1. Ag4Ge2S4TeSe (Cm), -2% biaxial strain parallel to (001): evGW0@r2SCAN calculated smallest direct gap 1.439 eV
2. GeH3Cl (Cmc2_1), -1% biaxial strain parallel to (001): HSE06+D3 volume 16.8 Å³/atom
3. Na3Ag3As2 (R-3m), keeping the Na3Ag3Sb2 lattice: evGW@r2SCAN calculated band gap 0.87 eV
4. ZnTiCl6 (R-3): GGA-PBEsol formation energy -1.36 eV/atom
5. C6N6O3 (P2_1/c): rVV10 calculated smallest direct gap 3.532 eV
6. LaMg2Si2 (P-3m1): BEEF-vdW formation energy -0.31 eV/atom
7. Co3Pd2Si5 (P4/mmm): PET-OMat-S (machine-learned potential) (remark: without LO-TO splitting) highest zone-center phonon frequency 365 cm-1
8. Ca4HfPtO8 (P2/m): r2SCANh calculated smallest direct gap 2.738 eV, median energy of the optical transitions 9.474 eV
9. S (C2/m): rev-vdW-DF2 mean electron effective mass 0.65 m_e
10. PbGe3Te4 (R3m), P = 1 GPa: r²SCAN calculated band gap 0.69 eV
11. Mn3IrRhSe8 (Cm): vdW-DF (remark: not the ground state) net magnetic moment 0.84 μB/atom
12. Zr7Te (Fm-3m): GGA-PBEsol lowest optical phonon at the zone centre (negative if imaginary) 68.43 cm⁻¹